Simulation summary

Calculations on a Ga atom (bonded to 4 O at 1.85 to 1.87 Å) in amorphous InGaZnO4 (cooled at 3 K/ps) (defect-free, quenched sample 8) with r²SCAN (remark: such values missed their lab check; a learned potential made the glass) yield a quadrupole interaction constant C_Q of the ⁷¹Ga nucleus of 9.7 MHz and an EFG tensor asymmetry of 0.66.

With HSE06 on r²SCAN geometries, we obtain for a Ga atom (with a share of the trapped electrons; neighbours O at 1.84, 1.94 and 1.95 Å; nearest metal Ga at 2.49 Å; 1.6 Å from the defect) at an O vacancy (charge 0; the missing O was bonded to 3 Ga; nearest metals Ga at 1.6 Å, Ga at 1.6 Å, Ga at 1.9 Å, Ga at 3.4 Å and Ga at 3.5 Å) in am-Ga2O3 (remark: such values missed their lab check; a learned potential made the glass; the sign means little, as η is near 1) a quadrupole interaction constant C_Q of the ⁷¹Ga nucleus of -24.9 MHz and an EFG tensor asymmetry of 0.93.